Formula	System	Theory	Remark	Desorption energy (E_des) of the etch product [eV]
a-HfO2 surface, F surface density 6.7 nm⁻²	reaction Hf(acac)4* → Hf vacancy + Hf(acac)4(g) at a top Hf atom (originally bonded to 5 F and 1 O), surface area of 1.19 nm² per cell	ωB97M-V//r²SCAN+rVV10	not checked against measurements; a state may be metastable; crowded by its periodic images; one patch of a glass that a learned potential made; the surface is metastable, as it has a lower form	5.09